DFT results

We ran DFT (PBEsol) on the band of the O-H stretch of hydrogen-bonded OH bonded to Si (one mode per cell) at the reacting site after the step O-H* + (O)2Hf(C5H5)(NMe2)* → (O)3Hf(C5H5)* + HNMe2 (earlier: HfCp(NMe2)3 binds at O-H and loses NMe2 as HNMe2, then the grafted group loses NMe2 as HNMe2 to another O-H) on a-SiO₂ with 4.1 surface OH sites per nm² (1.5 nm² cell) (remark: not checked against measurements; one small patch, and a learned potential made the glass; the product may have lower forms; rough, from few k-points) and found that its IR intensity per cell summed over both in-plane directions is 780 km/mol.
When the band of the bend of OH bonded to Ga and In (the higher in wavenumber of 2 such; one mode per cell) at the reacting site before the step O-H* + O-HfCl3* → (O)2HfCl2* + HCl (earlier: HfCl4 binds at O-H and loses Cl as HCl) on a-InGaZnO₄ with 6.9 surface OH sites per nm² (1.2 nm² cell) is calculated with rev-vdW-DF2 (remark: not checked against measurements; one small patch, and a learned potential made the glass), the out-of-plane IR intensity per cell is 7.8 km/mol.
When the band of the rock of CH3 bonded to N (2 modes per cell) at the reacting site after the step NMe2* → NMe* + CH3* (earlier: NMe2 is adsorbed alone) on clean Ru(0001) surface (1.0 nm² cell) is calculated with r2SCAN+rVV10 (remark: not checked against measurements; the product may have lower forms), the out-of-plane IR intensity per cell is 0.0 km/mol.
We ran DFT (PBEsol) on the band of the Mo-O stretch of O bonded to Hf and Mo (one mode per cell) at the reacting site after the step O-H* + MoO2Cl2 → O-MoO2Cl* + HCl on (001) facet of monoclinic HfO₂ hydroxylated to 7.6 bridging OH sites per nm² (1.1 nm² cell) (remark: not checked against measurements; the product may have lower forms; rough, from few k-points) and found that its IR intensity per cell summed over both in-plane directions is 330 km/mol.